Compound  Space group  Case  Theory  Remark  Energy of substitution [eV]
Ca2Ni12P7  P-6  Te substituting for P (9-fold site), 1 in 14  PET-OMAD-S (machine-learned potential)  -  1.8
Mg3V2O8  Cmce  copper dopant on a vanadium site (Cu_{V}), 1 in every 4 substituted  HSE06  -  11.5
TiMnFe4  F-43m  niobium dopant on a titanium site (Nb_{Ti}), 1 in every 4 substituted  r²SCAN+rVV10  doubtful  0.1
Co2FeAl  Fm-3m  tungsten dopant on a cobalt site (W_{Co}), 1 in every 16 substituted  r²SCAN  -  2.2
β1-Cu3Al  -  iridium dopant on an aluminum site (Ir_{Al}), 1 in every 8 substituted  vdW-DF3-opt1  doubtful: it includes the strain energy of another functional's geometry  1.2
LiLa2FeO6  R-3  bromine dopant on an iron site (Br_{Fe}), 1 in every 4 substituted  r²SCAN+rVV10  not the ground state  6.9
LaNbPO  P4/nmm  N substituting for O, 1 in 8  r²SCAN  -  4.6
D024 TiPt3  -  gold dopant on a platinum site (Au_{Pt}) (site 1 of 2), 1 in every 24 substituted  r²SCAN+D3(BJ)  doubtful: it includes the strain energy of another functional's geometry  1.0
Lu2Si2O7  C2/m  Cu substituting for Si, 1 in 6  r²SCAN  -  10.5
Ag2SnSe3  Fdd2  Na substituting for Ag (site 1 of 3), 1 in 8  MS-PBEl  doubtful: it includes the strain energy of another functional's geometry  -1.9
TiRuSi  Pnma  Hf substituting for Ti, 1 in 8  PBEsol  -  -0.2
MgRuIn2  Cmcm  silver dopant on a ruthenium site (Ag_{Ru}), 1 in every 6 substituted  MACE-MPA-0 (machine-learned potential)  -  -0.1
KIBr6  C2/m  Ba substituting for K, 1 in 4  PET-OMAD-S (machine-learned potential)  -  -2.8
Ba3Cr2S6  R-3c  arsenic dopant on a sulfur site (As_{S}), 1 in every 24 substituted  r²SCAN+rVV10  not the ground state  2.5
MgCd5Te6  P-4m2  P substituting for Te (site 1 of 3), 1 in 12  BLYP  doubtful: it includes the strain energy of another functional's geometry  1.6
CaZn2Al2  Cmme  Si substituting for Al (5-fold site), 1 in 12  LDA  doubtful: it includes the strain energy of another functional's geometry  -0.3